Computed values

monoclinic GeO7SiY2 (space group Cm, monoclinic), +1% uniaxial strain along [001]; r2SCAN meta-GGA; theoretical Eg (direct): 5.210 eV
monoclinic Ge4SSe2Te (space group Pm, monoclinic); DFT (PBE); theoretical Eg (direct): 0.746 eV